Calculated properties

underdense amorphous InGaZnO$_4$ of density 5.53 g/cm³, In atom (bonded to 5 O; 3.92 Å from the defect) at an O vacancy holding one H (charge +1; as H on metal; the missing O was bonded to 3 In and 1 Zn; nearest metals In at 1.8 Å, In at 2.5 Å, In at 2.8 Å, In at 2.9 Å and Zn at 3.0 Å); r²SCAN (remark: such values missed their lab check, which had only other elements; a learned potential made the glass); ¹¹⁵In quadrupolar coupling constant C_Q: 181 MHz; electric field gradient asymmetry parameter: 0.47